Computed values

Within HISS, one N atom replacing one O atom in a-InGaZnO$_4$ cooled at a rate of 3 K ps⁻¹ (at an O site originally bonded to Ga at 1.89 Å, Ga at 1.89 Å, Ga at 1.92 Å) (remark: a learned potential made the glass; not checked against measurements, and a related check on crystals missed; one site in one model; includes a lasting rearrangement of the glass) is found to have a (+/-) CTL below the CBM of 1.07 eV and a (+/-) CTL above the VBM of 2.38 eV.